Compound & Symmetry & Theory & Result \\
\hline
ScZr$_{2}$ & #12 & r2SCAN & mean Sc Bader volume 14.6 Å^3; mean Zr Bader volume 28.3 Å^3 \\
Hg$_{3}$PaSe$_{2}$F$_{6}$ & #12 & r2SCAN+rVV10 & mean Hg Bader volume 26.9 Å^3; mean Pa Bader volume 14.8 Å^3; mean Se Bader volume 26.8 Å^3; mean F Bader volume 13.7 Å^3 \\
RbH$_{3}$As$_{4}$O$_{12}$ & #1 & r2SCAN & mean Rb Bader volume 26.5 Å^3; mean H Bader volume 1.6 Å^3; mean As Bader volume 6.7 Å^3; mean O Bader volume 15.7 Å^3 \\
Sr$_{6}$GaSi$_{2}$ & #71 & r2SCAN & mean Sr Bader volume 26.1 Å^3; mean Ga Bader volume 62.5 Å^3; mean Si Bader volume 44.4 Å^3 \\